Within GW (G₀W₀@HSE06), monoclinic Bi2O3 (-1% uniaxial strain along [100]) is found to have a calculated smallest valence-to-conduction band gap at the same k-point of 3.848 eV. Experiment gives unstrained Bi2O3 (β, tetragonal, P-421c) a band gap of 2.58 eV. Within rev-vdW-DF2, orthorhombic ScOF [Pmmn, #59] is found to have a calculated smallest valence-to-conduction band gap at the same k-point of 4.547 eV.